Simulation summary

| Formula | System | Functional | Remark | Surface-normal component of the infrared intensity per cell [km/mol] |
|---|---|---|---|---|
| Q³ α-cristobalite SiO2(101) surface (4.9 SiOH nm⁻²) | band of the O-H stretch of weakly hydrogen-bonded OH bonded to Si (the lower in wavenumber of 2 such; one mode per cell) at the reacting site before the step O-HfCl3* + O → O-HfOCl2* + Cl (earlier: HfCl4 binds at O-H and loses Cl as HCl), 1.6 nm² cell | rev-vdW-DF2 | not checked against measurements | 13 |